Relaxed structures from a DFT study of anatase TiO2 with 1 Al for Ti and 1 V for Ti in 16 formula units; lowest arrangement found, stress-free

They can include metastable forms, forms that only their symmetry keeps from distorting, and reference structures, such as a clean host or a free molecule. Many lattices were held, and may come from another functional. Learned potentials proposed many of the starting structures, and made any amorphous part.

A crystal, started in the anatase structure (AlTi14VO32), relaxed in PBEsol with the lattice free:
{"group": "Pm", "cell": {"a": 7.521, "b": 7.512, "c": 9.51, "beta": 90.17}, "sites": [["Al", "1b", 0.2522, 0.5, 0.2389], ["O", "1a", 0.0047, 0, 0.7871], ["O", "1a", 0.007, 0, 0.2037], ["O", "1a", 0.2505, 0, 0.4421], ["O", "1a", 0.254, 0, 0.044], ["O", "1a", 0.498, 0, 0.2086], ["O", "1a", 0.4995, 0, 0.7873], ["O", "1a", 0.7507, 0, 0.04], ["O", "1a", 0.7552, 0, 0.4532], ["O", "1b", 0.0033, 0.5, 0.7865], ["O", "1b", 0.0039, 0.5, 0.2048], ["O", "1b", 0.2513, 0.5, 0.0398], ["O", "1b", 0.252, 0.5, 0.4373], ["O", "1b", 0.4999, 0.5, 0.204], ["O", "1b", 0.5001, 0.5, 0.7852], ["O", "1b", 0.7505, 0.5, 0.453], ["O", "1b", 0.7517, 0.5, 0.0376], ["O", "2c", 0.002, 0.2508, 0.5345], ["O", "2c", 0.0023, 0.2492, 0.9522], ["O", "2c", 0.2514, 0.2511, 0.6979], ["O", "2c", 0.2518, 0.2417, 0.2781], ["O", "2c", 0.4997, 0.2482, 0.5343], ["O", "2c", 0.5006, 0.2498, 0.9518], ["O", "2c", 0.7506, 0.2489, 0.2863], ["O", "2c", 0.7513, 0.2494, 0.7015], ["Ti", "1a", 0.503, 0, 0.9889], ["Ti", "1a", 0.7701, 0, 0.247], ["Ti", "1a", 0, 0, 0.9937], ["Ti", "1b", 0.0043, 0.5, 0.9998], ["Ti", "1b", 0.4992, 0.5, 0.0008], ["Ti", "1b", 0.7529, 0.5, 0.243], ["Ti", "2c", 0.0025, 0.2518, 0.7435], ["Ti", "2c", 0.2493, 0.2544, 0.4879], ["Ti", "2c", 0.5005, 0.2535, 0.7424], ["Ti", "2c", 0.7499, 0.2508, 0.4935], ["V", "1a", 0.2709, 0, 0.2439]]}

A crystal, started in the anatase structure (AlTi14VO32), relaxed in r2SCAN+rVV10 with the lattice free:
{"group": "Pm", "cell": {"a": 7.529, "b": 7.52, "c": 9.477, "beta": 90.19}, "sites": [["Al", "1b", 0.2525, 0.5, 0.2388], ["O", "1a", 0.0048, 0, 0.7866], ["O", "1a", 0.0072, 0, 0.2044], ["O", "1a", 0.2504, 0, 0.4423], ["O", "1a", 0.2543, 0, 0.0434], ["O", "1a", 0.4977, 0, 0.2096], ["O", "1a", 0.4993, 0, 0.7868], ["O", "1a", 0.7509, 0, 0.0394], ["O", "1a", 0.7553, 0, 0.4538], ["O", "1b", 0.003, 0.5, 0.786], ["O", "1b", 0.0047, 0.5, 0.2058], ["O", "1b", 0.2514, 0.5, 0.04], ["O", "1b", 0.252, 0.5, 0.437], ["O", "1b", 0.4994, 0.5, 0.2049], ["O", "1b", 0.5001, 0.5, 0.7847], ["O", "1b", 0.7501, 0.5, 0.4537], ["O", "1b", 0.7518, 0.5, 0.0374], ["O", "2c", 0.0019, 0.2512, 0.5337], ["O", "2c", 0.0027, 0.2492, 0.9529], ["O", "2c", 0.2513, 0.2513, 0.6983], ["O", "2c", 0.2521, 0.2421, 0.277], ["O", "2c", 0.4994, 0.2482, 0.5335], ["O", "2c", 0.5005, 0.2499, 0.9525], ["O", "2c", 0.7506, 0.2489, 0.2856], ["O", "2c", 0.7512, 0.2492, 0.702], ["Ti", "1a", 0.0008, 0, 0.9938], ["Ti", "1a", 0.5035, 0, 0.9889], ["Ti", "1a", 0.7703, 0, 0.2471], ["Ti", "1b", 0.0046, 0.5, 0.0003], ["Ti", "1b", 0.4988, 0.5, 0.0013], ["Ti", "1b", 0.7532, 0.5, 0.2431], ["Ti", "2c", 0.0026, 0.252, 0.7435], ["Ti", "2c", 0.2488, 0.2548, 0.4872], ["Ti", "2c", 0.5001, 0.2537, 0.7425], ["Ti", "2c", 0.7494, 0.2509, 0.4936], ["V", "1a", 0.2712, 0, 0.2439]]}

A crystal, started in the anatase structure (AlTi14VO32), relaxed in LDA with the lattice free:
{"group": "Pm", "cell": {"a": 7.459, "b": 7.456, "c": 9.425, "beta": 90.17}, "sites": [["Al", "1b", 0.2521, 0.5, 0.239], ["O", "1a", 0.0055, 0, 0.7866], ["O", "1a", 0.0078, 0, 0.2043], ["O", "1a", 0.2507, 0, 0.4422], ["O", "1a", 0.2539, 0, 0.0432], ["O", "1a", 0.4983, 0, 0.2077], ["O", "1a", 0.4993, 0, 0.7868], ["O", "1a", 0.7515, 0, 0.0394], ["O", "1a", 0.7548, 0, 0.4533], ["O", "1b", 0.0034, 0.5, 0.7863], ["O", "1b", 0.004, 0.5, 0.2054], ["O", "1b", 0.2513, 0.5, 0.0394], ["O", "1b", 0.2521, 0.5, 0.4379], ["O", "1b", 0.4996, 0.5, 0.2047], ["O", "1b", 0.5002, 0.5, 0.7855], ["O", "1b", 0.7508, 0.5, 0.4533], ["O", "1b", 0.7516, 0.5, 0.0373], ["O", "2c", 0.0021, 0.25, 0.534], ["O", "2c", 0.0022, 0.2492, 0.9525], ["O", "2c", 0.2515, 0.2516, 0.6981], ["O", "2c", 0.2517, 0.2421, 0.2775], ["O", "2c", 0.4998, 0.2476, 0.5339], ["O", "2c", 0.5009, 0.2497, 0.9522], ["O", "2c", 0.7503, 0.2488, 0.2858], ["O", "2c", 0.7515, 0.2494, 0.7019], ["Ti", "1a", 0.001, 0, 0.9938], ["Ti", "1a", 0.5033, 0, 0.9903], ["Ti", "1a", 0.7675, 0, 0.2466], ["Ti", "1b", 0.0039, 0.5, 0.9996], ["Ti", "1b", 0.4991, 0.5, 0.0002], ["Ti", "1b", 0.7524, 0.5, 0.2431], ["Ti", "2c", 0.0026, 0.2517, 0.7436], ["Ti", "2c", 0.2497, 0.2546, 0.4881], ["Ti", "2c", 0.5007, 0.2528, 0.7429], ["Ti", "2c", 0.7502, 0.2507, 0.4934], ["V", "1a", 0.2681, 0, 0.2441]]}

A crystal, started in the anatase structure (1 Al, 32 O, 14 Ti and 1 V atoms), relaxed in LDA with the lattice free:
48
Lattice="7.4522 -0.0013 -0.0064 -0.0013 7.4769 -0.0125 -0.0081 -0.0155 9.4049" pbc="T T T"
O 3.722 1.888 0.432
O 7.438 1.859 0.369
O 0 5.615 0.377
O 3.725 5.594 0.391
O 0.006 0.001 1.963
O 3.723 0.047 1.961
O 0.005 3.735 1.959
O 3.715 3.695 1.954
Ti 7.355 1.875 2.299
V 3.636 2 2.271
Ti 7.446 5.607 2.325
Ti 3.72 5.723 2.31
O 1.903 1.872 2.659
O 5.529 1.873 2.675
O 1.864 5.595 2.716
O 5.579 5.591 2.71
O 3.711 1.849 4.194
O 7.446 1.857 4.245
O -0.005 5.582 4.296
O 3.721 5.602 4.288
Ti 1.856 1.852 4.701
Ti 5.577 1.854 4.682
Ti 1.863 5.565 4.685
Ti 5.577 5.565 4.685
O 1.887 3.711 5.075
O 5.552 3.709 5.072
O 1.863 7.46 5.059
O 5.574 7.462 5.056
O 1.86 1.851 6.629
O 5.574 1.851 6.629
O 1.849 5.586 6.646
O 5.59 5.586 6.641
Ti 1.853 7.451 7.021
Ti 5.585 7.457 7.014
Ti 1.877 3.723 7.096
Ti 5.563 3.719 7.091
O -0.007 7.463 7.418
O 3.719 7.457 7.421
O -0.006 3.71 7.45
O 3.719 3.717 7.485
O 1.86 0.004 9.001
O 5.582 -0.003 8.998
O 1.876 3.715 9.038
O 5.566 3.718 9.034
Ti -0.003 3.726 9.391
Al 3.724 3.735 9.374
Ti 3.724 7.427 9.376
Ti -0.003 7.458 9.387
